monoclinic Rb2Te5 in C2/m, #12 was studied in G0W0 from r2SCAN (with r2SCAN's spin-orbit coupling added), where its computed smallest direct gap from G0W0 with spin-orbit coupling equals 1.28 eV and its computed difference between the direct and fundamental band gaps (G0W0+SOC) equals 0.29 eV.
the β-cobalt aluminide (111) surface was studied in r2SCAN+rVV10, where its surface energy σ equals 2.86 J m⁻².